[r2SCAN on r2SCAN+rVV10 geometries] clean Mo(110), surface Mo atom (bonded to 10 Mo, and to Ru of the adsorbate; level with the adsorbate-free surface's top heavy atom; one of 2 alike) beside intact adsorbed RuCp2, adsorbed at a surface density of 0.89 × 10¹⁴ per cm² (remark: partly dissociated, with a bond stretched by over 18%): Bader effective charge of molybdenum in the ground state = 0.14 e, Bader charge of Mo with the core hole (hole charge included) = -0.33 e